First-principles data

Compound	Space group	System	Functional	Result
MoNbN2	P-6m2	neutral Nb-on-Mo antisite defect, periodic cell with 36 atoms	PBE	mean outward shift of the defect site's first shell of neighbours 0.011 Å; largest shift of a host atom 0.011 Å
GaAl3P4	Pmn21	-	r2SCAN	lattice constant a 3.868 Å; lattice constant b 15.46 Å; lattice constant c 5.465 Å